V4Mo5 in C2/m was studied in DFT-r2SCAN, where its number of electrons in occupied 3d states per V atom equals 3.9, its centre of gravity of the occupied V 3d states with respect to the Fermi energy equals -1.66 eV, its number of electrons in occupied 4d states per Mo atom equals 5.3 and its centre of gravity of the occupied Mo 4d states with respect to the Fermi energy equals -2.36 eV. Gd2(CN2)NCl in Cmmm was studied in DFT-r2SCAN, where its number of electrons in occupied 5d states per Gd atom equals 1.4, its barycentre of the filled part of the Gd 5d band referenced to the valence band edge E$_v$ equals -3.17 eV, its number of electrons in occupied 4f states per Gd atom equals 7.1, its barycentre of the filled part of the Gd 4f band referenced to the valence band edge E$_v$ equals -3.86 eV, its number of electrons in occupied 2p states per C atom equals 1.9 and its barycentre of the filled part of the C 2p band referenced to the valence band edge E$_v$ equals -6.17 eV. Within r2SCAN+rVV10, C$_{19}$H$_{16}$F$_4$O in P$\bar{1}$, no. 2 is found to have a number of electrons in occupied 2p states per C atom of 2.7, a barycentre of the filled part of the C 2p band referenced to the valence band edge E$_v$ of -5.13 eV, a number of electrons in occupied 1s states per H atom of 0.7, a barycentre of the filled part of the H 1s band referenced to the valence band edge E$_v$ of -5.26 eV, a number of electrons in occupied 2p states per O atom of 4.1 and a barycentre of the filled part of the O 2p band referenced to the valence band edge E$_v$ of -5.09 eV. CaCrCuTe$_3$ in P2$_1$/m, no. 11 was studied in r2SCAN+rVV10, where its number of electrons in occupied 5p states per Te atom equals 4.8 and its barycentre of the filled part of the Te 5p band referenced to the valence band edge E$_v$ equals -3.32 eV. Within DFT-r2SCAN, FO$_2$Sr$_3$ in Cmcm, no. 63 is found to have a number of electrons in occupied 2p states per O atom of 5.4, a centre of gravity of the occupied O 2p states with respect to the Fermi energy of -4.11 eV, a number of electrons in occupied 2p states per F atom of 5.8 and a centre of gravity of the occupied F 2p states with respect to the Fermi energy of -7.59 eV. C3H8Cl5N2NaO2Os in P-1 was studied in r2SCAN+rVV10, where its number of electrons in occupied 5d states per Os atom equals 6.0, its barycentre of the filled part of the Os 5d band referenced to the valence band edge E$_v$ equals -3.28 eV, its number of electrons in occupied 2p states per C atom equals 2.8, its barycentre of the filled part of the C 2p band referenced to the valence band edge E$_v$ equals -5.55 eV, its number of electrons in occupied 2p states per O atom equals 5.0 and its barycentre of the filled part of the O 2p band referenced to the valence band edge E$_v$ equals -5.15 eV. Within DFT-r2SCAN, As$_2$Hf$_4$PSb in P$\bar{6}$m2, no. 187 is found to have a number of electrons in occupied 5d states per Hf atom of 3.1, a number of electrons in occupied 5s states per Sb atom of 1.5, a centre of gravity of the occupied Sb 5s states with respect to the Fermi energy of -10.29 eV, a number of electrons in occupied 5p states per Sb atom of 3.6, a centre of gravity of the occupied Sb 5p states with respect to the Fermi energy of -3.50 eV and a number of electrons in occupied 4s states per As atom of 1.4. Ga$_6$PtRh$_5$ in Immm, no. 71 was studied in DFT-r2SCAN, where its number of electrons in occupied 4d states per Rh atom equals 8.4, its centre of gravity of the occupied Rh 4d states with respect to the Fermi energy equals -3.03 eV, its number of electrons in occupied 5d states per Pt atom equals 9.0, its centre of gravity of the occupied Pt 5d states with respect to the Fermi energy equals -4.26 eV, its number of electrons in occupied 4s states per Ga atom equals 1.0 and its centre of gravity of the occupied Ga 4s states with respect to the Fermi energy equals -8.18 eV. Within DFT-r2SCAN, Mg6Pd3Ag in P21/m is found to have a number of electrons in occupied 4d states per Pd atom of 9.7, a centre of gravity of the occupied Pd 4d states with respect to the Fermi energy of -3.15 eV, a number of electrons in occupied 4d states per Ag atom of 9.9 and a centre of gravity of the occupied Ag 4d states with respect to the Fermi energy of -5.33 eV. Within r2SCAN+rVV10, C$_{12}$H$_8$Cl$_2$N$_4$Pd in P2$_1$/c, no. 14 is found to have a number of electrons in occupied 4d states per Pd atom of 8.7, a barycentre of the filled part of the Pd 4d band referenced to the valence band edge E$_v$ of -1.94 eV, a number of electrons in occupied 2p states per C atom of 2.4, a barycentre of the filled part of the C 2p band referenced to the valence band edge E$_v$ of -5.53 eV, a number of electrons in occupied 2p states per N atom of 3.3 and a barycentre of the filled part of the N 2p band referenced to the valence band edge E$_v$ of -4.64 eV. CoF$_6$NiSr in P$\bar{3}$1c, no. 163 was studied in r2SCAN+U, where its number of electrons in occupied 3d states per Ni atom equals 8.1, its barycentre of the filled part of the Ni 3d band referenced to the valence band edge E$_v$ equals -2.42 eV, its number of electrons in occupied 3d states per Co atom equals 7.1, its barycentre of the filled part of the Co 3d band referenced to the valence band edge E$_v$ equals -2.03 eV, its number of electrons in occupied 2p states per F atom equals 5.7 and its barycentre of the filled part of the F 2p band referenced to the valence band edge E$_v$ equals -3.82 eV. Within DFT-r2SCAN, O$_{12}$P$_2$SScTa in Cc, no. 9 is found to have a number of electrons in occupied 3d states per Sc atom of 1.1, a barycentre of the filled part of the Sc 3d band referenced to the valence band edge E$_v$ of -3.74 eV, a number of electrons in occupied 5d states per Ta atom of 2.4, a barycentre of the filled part of the Ta 5d band referenced to the valence band edge E$_v$ of -5.11 eV, a number of electrons in occupied 3p states per P atom of 1.0 and a barycentre of the filled part of the P 3p band referenced to the valence band edge E$_v$ of -5.13 eV. CuO$_6$Si$_2$Zn in C2/c, no. 15 was studied in r2SCAN+U, where its number of electrons in occupied 3d states per Cu atom equals 9.2, its barycentre of the filled part of the Cu 3d band referenced to the valence band edge E$_v$ equals -3.15 eV, its number of electrons in occupied 3d states per Zn atom equals 9.9, its barycentre of the filled part of the Zn 3d band referenced to the valence band edge E$_v$ equals -4.23 eV, its number of electrons in occupied 3p states per Si atom equals 0.9 and its barycentre of the filled part of the Si 3p band referenced to the valence band edge E$_v$ equals -4.80 eV. CeLaNa$_2$O$_{12}$Ti$_4$ in C2, no. 5 was studied in r2SCAN+U, where its number of electrons in occupied 5d states per La atom equals 1.1, its barycentre of the filled part of the La 5d band referenced to the valence band edge E$_v$ equals -4.64 eV, its number of electrons in occupied 4f states per La atom equals 0.2, its barycentre of the filled part of the La 4f band referenced to the valence band edge E$_v$ equals -3.62 eV, its number of electrons in occupied 5d states per Ce atom equals 1.2 and its barycentre of the filled part of the Ce 5d band referenced to the valence band edge E$_v$ equals -4.68 eV. Within DFT-r2SCAN, B$_4$Ca$_2$Ir$_2$Rh$_3$ in Fmmm, no. 69 is found to have a number of electrons in occupied 4d states per Rh atom of 8.3, a centre of gravity of the occupied Rh 4d states with respect to the Fermi energy of -3.34 eV, a number of electrons in occupied 5d states per Ir atom of 8.0, a centre of gravity of the occupied Ir 5d states with respect to the Fermi energy of -3.27 eV, a number of electrons in occupied 2p states per B atom of 2.5 and a centre of gravity of the occupied B 2p states with respect to the Fermi energy of -4.12 eV. Within DFT-r2SCAN, Pt$_3$S$_6$SnTl$_2$ in P$\bar{3}$m1, no. 164 is found to have a number of electrons in occupied 6s states per Tl atom of 1.9, a barycentre of the filled part of the Tl 6s band referenced to the valence band edge E$_v$ of -4.48 eV, a number of electrons in occupied 6p states per Tl atom of 1.0, a number of electrons in occupied 5d states per Pt atom of 8.6, a barycentre of the filled part of the Pt 5d band referenced to the valence band edge E$_v$ of -2.75 eV and a number of electrons in occupied 5s states per Sn atom of 1.3. Within DFT-r2SCAN, Ga$_2$Pt$_9$Zn in P4/mmm, no. 123 is found to have a number of electrons in occupied 4p states per Ga atom of 2.1 and a centre of gravity of the occupied Ga 4p states with respect to the Fermi energy of -4.97 eV. C$_7$H$_7$NO$_4$S in P2$_1$/c, no. 14 was studied in r2SCAN+rVV10, where its number of electrons in occupied 2p states per C atom equals 2.9, its barycentre of the filled part of the C 2p band referenced to the valence band edge E$_v$ equals -4.10 eV, its number of electrons in occupied 1s states per H atom equals 0.7, its barycentre of the filled part of the H 1s band referenced to the valence band edge E$_v$ equals -5.01 eV, its number of electrons in occupied 2p states per O atom equals 4.6 and its barycentre of the filled part of the O 2p band referenced to the valence band edge E$_v$ equals -2.48 eV. Within DFT-r2SCAN, AlInMgO$_4$ in P4$_1$22, no. 91 is found to have a number of electrons in occupied 5s states per In atom of 0.5, a barycentre of the filled part of the In 5s band referenced to the valence band edge E$_v$ of -4.89 eV, a number of electrons in occupied 5p states per In atom of 0.7, a barycentre of the filled part of the In 5p band referenced to the valence band edge E$_v$ of -3.26 eV, a number of electrons in occupied 3p states per Al atom of 0.7 and a barycentre of the filled part of the Al 3p band referenced to the valence band edge E$_v$ of -3.12 eV. LiSrIrH6 in F-43m was studied in DFT-r2SCAN, where its number of electrons in occupied 5d states per Ir atom equals 8.2, its barycentre of the filled part of the Ir 5d band referenced to the valence band edge E$_v$ equals -1.02 eV, its number of electrons in occupied 1s states per H atom equals 1.3 and its barycentre of the filled part of the H 1s band referenced to the valence band edge E$_v$ equals -2.07 eV. Br$_6$Co$_7$O$_{12}$Te$_4$ in C2/c, no. 15 was studied in r2SCAN+U, where its number of electrons in occupied 4p states per Br atom equals 5.6, its barycentre of the filled part of the Br 4p band referenced to the valence band edge E$_v$ equals -1.53 eV, its number of electrons in occupied 2p states per O atom equals 5.1 and its barycentre of the filled part of the O 2p band referenced to the valence band edge E$_v$ equals -3.48 eV. Within DFT-r2SCAN, CuPd$_2$Zr$_3$ in P4/mmm, no. 123 is found to have a number of electrons in occupied 4d states per Zr atom of 3.0, a centre of gravity of the occupied Zr 4d states with respect to the Fermi energy of -2.24 eV, a number of electrons in occupied 4d states per Pd atom of 9.2, a centre of gravity of the occupied Pd 4d states with respect to the Fermi energy of -3.91 eV, a number of electrons in occupied 3d states per Cu atom of 9.6 and a centre of gravity of the occupied Cu 3d states with respect to the Fermi energy of -3.28 eV. Within DFT-r2SCAN, Hf4N in Pm-3m is found to have a number of electrons in occupied 5d states per Hf atom of 2.9, a centre of gravity of the occupied Hf 5d states with respect to the Fermi energy of -1.66 eV, a number of electrons in occupied 2p states per N atom of 4.1 and a centre of gravity of the occupied N 2p states with respect to the Fermi energy of -4.86 eV. Nb3MnGa2C2 in P3m1 was studied in DFT-r2SCAN, where its number of electrons in occupied 4p states per Ga atom equals 2.2, its centre of gravity of the occupied Ga 4p states with respect to the Fermi energy equals -3.17 eV, its number of electrons in occupied 2p states per C atom equals 3.2 and its centre of gravity of the occupied C 2p states with respect to the Fermi energy equals -4.79 eV. AsBO$_5$Pb in P3$_1$, no. 144 was studied in DFT-r2SCAN, where its number of electrons in occupied 6s states per Pb atom equals 1.9, its barycentre of the filled part of the Pb 6s band referenced to the valence band edge E$_v$ equals -4.81 eV, its number of electrons in occupied 6p states per Pb atom equals 0.8, its barycentre of the filled part of the Pb 6p band referenced to the valence band edge E$_v$ equals -3.31 eV, its number of electrons in occupied 2p states per B atom equals 1.1 and its barycentre of the filled part of the B 2p band referenced to the valence band edge E$_v$ equals -6.05 eV. Ba$_2$Ga$_6$PdRh in R$\bar{3}$m, no. 166 was studied in DFT-r2SCAN, where its number of electrons in occupied 5p states per Ba atom equals 5.9, its centre of gravity of the occupied Ba 5p states with respect to the Fermi energy equals -13.88 eV, its number of electrons in occupied 4d states per Rh atom equals 8.4, its centre of gravity of the occupied Rh 4d states with respect to the Fermi energy equals -2.88 eV, its number of electrons in occupied 4d states per Pd atom equals 9.3 and its centre of gravity of the occupied Pd 4d states with respect to the Fermi energy equals -3.51 eV. Within DFT-r2SCAN, AgPt$_6$Sb in Fm$\bar{3}$m, no. 225 is found to have a number of electrons in occupied 5p states per Sb atom of 2.9 and a centre of gravity of the occupied Sb 5p states with respect to the Fermi energy of -6.10 eV. Cl$_6$KNpSc in C2/c, no. 15 was studied in r2SCAN+U, where its number of electrons in occupied 3p states per K atom equals 5.9, its barycentre of the filled part of the K 3p band referenced to the valence band edge E$_v$ equals -15.36 eV, its number of electrons in occupied 3d states per Sc atom equals 1.5, its barycentre of the filled part of the Sc 3d band referenced to the valence band edge E$_v$ equals -3.43 eV, its number of electrons in occupied 6d states per Np atom equals 1.3 and its barycentre of the filled part of the Np 6d band referenced to the valence band edge E$_v$ equals -5.69 eV. Within DFT-r2SCAN, GaNiPdZr in F$\bar{4}$3m, no. 216 is found to have a number of electrons in occupied 4d states per Zr atom of 3.0, a centre of gravity of the occupied Zr 4d states with respect to the Fermi energy of -2.94 eV, a number of electrons in occupied 3d states per Ni atom of 8.9, a centre of gravity of the occupied Ni 3d states with respect to the Fermi energy of -1.90 eV, a number of electrons in occupied 4d states per Pd atom of 9.2 and a centre of gravity of the occupied Pd 4d states with respect to the Fermi energy of -4.00 eV. Within r2SCAN+rVV10, Sc7CBr12 in R3 is found to have a number of electrons in occupied 3d states per Sc atom of 1.8, a barycentre of the filled part of the Sc 3d band referenced to the valence band edge E$_v$ of -3.10 eV, a number of electrons in occupied 2p states per C atom of 3.5, a barycentre of the filled part of the C 2p band referenced to the valence band edge E$_v$ of -3.08 eV, a number of electrons in occupied 4p states per Br atom of 5.4 and a barycentre of the filled part of the Br 4p band referenced to the valence band edge E$_v$ of -5.09 eV. AuPdPtSn in I$\bar{4}$m2, no. 119 was studied in DFT-r2SCAN, where its number of electrons in occupied 4d states per Pd atom equals 9.4, its centre of gravity of the occupied Pd 4d states with respect to the Fermi energy equals -3.15 eV, its number of electrons in occupied 5d states per Pt atom equals 9.1, its centre of gravity of the occupied Pt 5d states with respect to the Fermi energy equals -3.38 eV, its number of electrons in occupied 5d states per Au atom equals 9.7 and its centre of gravity of the occupied Au 5d states with respect to the Fermi energy equals -4.92 eV. In$_4$NiRh$_3$ in I4/mmm, no. 139 was studied in DFT-r2SCAN, where its number of electrons in occupied 3d states per Ni atom equals 9.0, its centre of gravity of the occupied Ni 3d states with respect to the Fermi energy equals -1.76 eV, its number of electrons in occupied 4d states per Rh atom equals 8.5, its centre of gravity of the occupied Rh 4d states with respect to the Fermi energy equals -2.54 eV, its number of electrons in occupied 5s states per In atom equals 1.0 and its centre of gravity of the occupied In 5s states with respect to the Fermi energy equals -6.97 eV.